formula	space group	method	electronic density of states near the Fermi level (within about 0.2 eV) [states/eV per atom]
SnTiS2Se2	P3m1	optB88-vdW	0.476